Within r²SCAN+rVV10, the reaction La-O + H2 → La-H + H-O of one molecule with one La-O bond in a-LaAlO<sub>3</sub> (lanthanum–oxygen bond of 2.5 Å taken as representative, attacked lanthanum with 8 O neighbours, leaving oxygen bonded to 1 Al and 3 La at 92°, 98° and 104° to the bond, with the molecule nearby before it reacts) (remark: a learned potential made the glass; other bonds change too) is found to have a Bader charge of the attacked La of 2.13 e, a Bader charge of the leaving O of -1.52 e, a Bader charge of the molecule's attacking H of -0.02 e and a Bader charge of the transferred H of -0.01 e.